r2SCAN predicts that cubic LuMn2S4 (space group Fd-3m) has a ρ of 4.56 g/cc, an energy above the lowest-energy combination of other phases of 175 meV/atom, an E_coh per atom of 4.53 eV/atom and a DOS(E_F) of 0.42 per eV per atom.
r2SCAN predicts that KZnBi (space group P63/mmc) has a volume per atom of 34 Å³/atom.
PBEsol gives alpha-NaAlO2 a magnetic moment per atom of 0.0 Bohr magnetons per atom.
r2SCAN gives monoclinic Os3As2P4 (space group P2/m) a shear modulus of 157 GPa and a Young's modulus of elasticity of 375 GPa.
HSE06 gives tetragonal ErMoO4 (space group P4/nmm) (remark: 4f levels left out) a calculated energy gap of 2.8 eV.
r2SCAN gives monoclinic BaIn2As2 (space group P2_1/m) a ρ of 5.75 g/cc, an energy above the lowest-energy combination of other phases of -16 meV/atom and an E_coh per atom of 3.32 eV/atom.
r²SCAN+U predicts that rhombohedral CuFeO2 has a ρ of 5.50 g/cc and an energy above the lowest-energy combination of other phases of 12 meV/atom. As measured, CuFeO2 (R-3m) has a density of 5.52 g/cm³ (delafossite, synthetic).
PBE predicts that alpha-SnS (space group Pnma) has a magnetic moment per atom of 0.0 Bohr magnetons per atom.
r2SCAN gives orthorhombic Sc2MgAl (space group Cmcm) a volume per atom of 21 Å³/atom.
PBE gives orthorhombic KCuS (space group Pnma) a calculated energy gap of 1.9 eV.
HSE06 gives tetragonal Cs2AgAuCl6 (space group I4/mmm) an enthalpy of formation of -1.2 eV/atom.
HSE06 predicts that LiDyS2 (space group R-3m) (remark: 4f levels left out) has a calculated energy gap of 2.8 eV.
r2SCAN predicts that hexagonal BaAlSi (space group P-6m2) has an enthalpy of formation of -0.5 eV/atom.
DD-r²SCANH with spin-orbit coupling gives CsPO3 (space group P21) an E_g^dir − E_g (DD-r2SCANH) of 0.17 eV.
r²SCAN+U gives GdMgAlTiO6 (space group Pc) a volume per atom of 10 Å³/atom.
r²SCAN+D4 predicts that monoclinic LuCuSe2 (space group P2_1/c) has a ρ of 8.19 g/cc and an energy above the lowest-energy combination of other phases of 51 meV/atom. When LuCuSe2 (trigonal, P-3) is measured, the density is 7.35 g/cm³ (X-ray).
PBE predicts that tetragonal V2SiO7 (space group I-4) has an enthalpy of formation of -2.4 eV/atom.
HSE06 gives triclinic Mg2B2O5 (space group P-1) a calculated direct gap E_g^dir of 7.26 eV.
r2SCAN gives monoclinic CaHf2O5 (space group Cc) a volume per atom of 13 Å³/atom.
r²SCAN+rVV10 predicts that cubic Mg5As3H (space group P-43m) has a volume per atom of 21 Å³/atom.
r²SCAN+rVV10 gives hexagonal LuOCl (space group P6_3mc) a volume per atom of 18 Å³/atom.
r2SCAN predicts that rhombohedral CsAuCl6 (space group R-3m) has an electronic part of the relative permittivity at the r²SCAN level of 4.33.
r2SCAN gives Li4Fe6O11 (space group C2/m) a volume per atom of 9 Å³/atom.
HSEsol predicts that sulvanite Cu3NbS4 has an enthalpy of formation of -0.7 eV/atom.